Calculations on a sheet of HfSTe (-0.5% equibiaxial in-plane strain) with PBEsol yield a minimum optical phonon frequency ω_min at the Γ point (imaginary modes negative) of 92.14 cm-1.
With MACE-MPA-0 (machine-learned potential), we obtain for Pb₃HgSe₄ (space group R3̄m) a minimum optical phonon frequency ω_min at the Γ point (imaginary modes negative) of 24.64 cm-1.